DFT results

formula  symmetry  method  remark  formation enthalpy [eV per atom]
monoclinic ZnMg3O4  C2/m  MACE-MPA-0 (machine-learned potential)  -  -2.49
Zn3BiI3  Pm  DFT (PBEsol)  -  -0.39
monoclinic Mo4S7Se  Cm  r2SCAN+D3(BJ)  -  -1.03
RbAgC2  P4/mmm  SevenNet-l3i5 (machine-learned potential)  -  0.29
Zr2TiSi6  C222  r2SCAN+rVV10  doubtful: it includes the strain energy of another functional's geometry  -0.50
orthorhombic Pd2CuCo9  Immm  r2SCAN meta-GGA  -  0.05
rhombohedral Ba4N2HBr  R-3m  DFT-LDA  -  -1.14
Mg3CdHgSeTe4  Cm  r2SCAN meta-GGA  -  -0.82
rhombohedral CdCN2 (cadmium cyanamide)  R-3m  DFT-LDA  doubtful: it includes the strain energy of another functional's geometry  -0.09
orthorhombic BiSn2Au6Sb3  Amm2  MACE-MPA-0 (machine-learned potential)  -  -0.08
orthorhombic LiNaK2TeSe  I212121  r2SCAN+D4  doubtful: it includes the strain energy of another functional's geometry  -1.26
rhombohedral Au3Sr2Si  R-3m  optB88-vdW  -  -0.56